We ran r²SCAN on the (20-1) face of V2GeAs [P21/m, #11] and found that its workfunction is 4.6 eV.
We ran r²SCAN on the (100) surface of MnAl12 [Im-3] and found that its workfunction is 4.0 eV.
When the (10-12) face of Pb3Zr6C2O [P63/mcm, #193] is calculated with r²SCAN, the workfunction is 3.5 eV.
When the (010) face of Ti3BO [Pnma, #62] is calculated with r²SCAN, the workfunction is 3.5 eV.
When the (321) face of intermetallic LuMn2Al4 [I4/mmm, #139] is calculated with r²SCAN, the workfunction is 3.9 eV.
We ran GGA-PBEsol on the (011) surface of YFeCuGe2 [P21/m] and found that its workfunction is 3.5 eV.
When the (100) surface of Mo4CH2 [Pbam] is calculated with GGA-PBEsol, the workfunction is 4.9 eV.
When the (10-13) face of Zr3Ta2N4 (zirconium tantalum nitride) [P63/mmc, #194] is calculated with GGA-PBEsol, the workfunction is 3.5 eV.
We ran r²SCAN on the (101) surface of Li8Au [I4/mmm] and found that its workfunction is 3.0 eV.
We ran GGA-PBEsol on the (061) surface of Fe2AlB2 [Cmmm] and found that its workfunction is 4.7 eV.
We ran r²SCAN on the (001) surface of Cr5B2As [I4/mcm] and found that its workfunction is 4.6 eV.
We ran r²SCAN on the (11-20) face of intermetallic Fe4Ru3Pd [P-6m2, #187] and found that its workfunction is 4.3 eV.